DFT results

According to DFT-HSE06, MoSi2-type Ti2Pd [I4/mmm] has a mean density of states in a window of roughly ±0.2 eV centred on EF of 0.456 states/eV per atom and an average band velocity magnitude at EF of 5.683 10⁵ m/s. According to HSE03, the (100) surface of Ti3Ag [P4/nmm] (5.7 Å film) (remark: doubtful: the cells may differ in a second way, such as a distortion that only some of them made, so their differences needn't come from the stated change) has a mean density of states in a window of roughly ±0.2 eV centred on EF of 0.810 states/eV per atom. At the DFT-r2SCAN level, the (100) surface plane of Ca-Zn-Sn compound Ca6Zn5Sn [Immm, No. 71] (7.7 Å film) shows a mean density of states in a window of roughly ±0.2 eV centred on EF of 0.709 states/eV per atom. According to DFT (LDA), a (001) film of TaPt2 (about 10 Å thick, with Ag for the outermost Pt) has a mean density of states in a window of roughly ±0.2 eV centred on EF of 0.754 states/eV per atom. According to DFT-PBEsol, the (010) surface of Au2GaTe3 [Cc] (19.7 Å film) has a mean density of states in a window of roughly ±0.2 eV centred on EF of 0.443 states/eV per atom. At the HSE06+D3(BJ) level, a 2D slab of Co2AsTe2 [P63/mmc, No. 194] (4 layers) shows a mean density of states in a window of roughly ±0.2 eV centred on EF of 0.195 states/eV per atom. At the r2SCAN+D3(BJ)-ATM level, the (10-10) surface of Mg3Ir2CuIn3 [P-62m] (6.6 Å film) shows a mean density of states in a window of roughly ±0.2 eV centred on EF of 0.418 states/eV per atom. According to DFT-HSE06, the Ag-In compound AgIn4 [I4/m, No. 87] has a mean density of states in a window of roughly ±0.2 eV centred on EF of 0.406 states/eV per atom. According to DFT-HSE06, the (010) surface plane of calcium platinum phosphide (Ca2PtP) [Amm2, No. 38] (8.6 Å film) has a mean density of states in a window of roughly ±0.2 eV centred on EF of 0.411 states/eV per atom. According to DFT-HSE06, the (010) surface plane of Ca-Ni-In compound CaNi2In2 [C2/m, No. 12] (9.9 Å film) (remark: doubtful) has a mean density of states in a window of roughly ±0.2 eV centred on EF of 0.476 states/eV per atom. At the r2SCAN+rVV10 level, the (110) surface plane of zirconium nitride (Zr2N) [I41/amd, No. 141] (7.9 Å film) shows a mean density of states in a window of roughly ±0.2 eV centred on EF of 0.731 states/eV per atom. At the PBEsol+U+SOC level, EuFe2P2 [I4/mmm] shows a mean density of states in a window of roughly ±0.2 eV centred on EF of 0.479 states/eV per atom, a largest local spin magnetic moment μ_spin of 6.636 μ_B and a largest single-atom μ_orb (magnitude) of 0.100 μ_B. At the DFT-HSE06 level, the Ho-Tl compound HoTl3 [Pm-3m, No. 221] shows a mean density of states in a window of roughly ±0.2 eV centred on EF of 0.386 states/eV per atom, a near-EF spin polarization of -12.00 % and a largest local spin magnetic moment μ_spin of 4.091 μ_B. At the DFT-HSE06 level, the Ba-Mg-Ag compound BaMgAg [P4/nmm, No. 129] shows a mean density of states in a window of roughly ±0.2 eV centred on EF of 0.779 states/eV per atom. According to DFT-r2SCAN, the (10-10) surface plane of Ti-Nb-Zn compound TiNb2Zn6 [P6/mmm, No. 191] (12.6 Å film) has a mean density of states in a window of roughly ±0.2 eV centred on EF of 0.691 states/eV per atom. At the HSE12s level, the (100) surface of YIr2GaSi [P4/nmm] (6.1 Å film) shows a mean density of states in a window of roughly ±0.2 eV centred on EF of 0.350 states/eV per atom. At the DFT-HSE06 level, the (001) surface of V6W5Mo [Immm] (19.3 Å film) shows a mean density of states in a window of roughly ±0.2 eV centred on EF of 0.703 states/eV per atom. According to MGGAC, the (110) surface of D03 Ta3W [Fm-3m] (4.6 Å film) has a mean density of states in a window of roughly ±0.2 eV centred on EF of 1.290 states/eV per atom. According to DFT-r2SCAN, the (11-20) surface plane of Ag-Cu-Al compound AgCu3Al3 [R3m, No. 160] (4.1 Å film) (remark: doubtful: the cells may differ in a second way, such as a distortion that only some of them made, so their differences needn't come from the stated change) has a mean density of states in a window of roughly ±0.2 eV centred on EF of 0.317 states/eV per atom. At the DFT-PBEsol level, the (11-20) surface plane of Sc2GeTe [R3m, No. 160] (9.9 Å film) shows a mean density of states in a window of roughly ±0.2 eV centred on EF of 0.516 states/eV per atom. At the DFT-HSE06 level, the (100) surface of Hf4NbC5 [I4/m] (7.2 Å film) shows a mean density of states in a window of roughly ±0.2 eV centred on EF of 0.212 states/eV per atom. At the DFT-HSE06 level, the (110) surface plane of Mg-Sc-Ni compound Mg3ScNi4 [P4/mmm, No. 123] (8.7 Å film) shows a mean density of states in a window of roughly ±0.2 eV centred on EF of 0.300 states/eV per atom. At the DFT (LDA) level, the (10-10) surface plane of Mn-Ni-Ga compound MnNi3Ga2 [P-3m1, No. 164] (10.5 Å film) shows a mean density of states in a window of roughly ±0.2 eV centred on EF of 0.619 states/eV per atom, a near-EF spin polarization of -23.16 % and a largest local spin magnetic moment μ_spin of 3.626 μ_B. According to DFT-r2SCAN, the (100) surface of Fe3Al2B2 [Cmmm] (4.3 Å film) has a mean density of states in a window of roughly ±0.2 eV centred on EF of 0.637 states/eV per atom, a near-EF spin polarization of -44.32 % and a largest local spin magnetic moment μ_spin of 2.923 μ_B.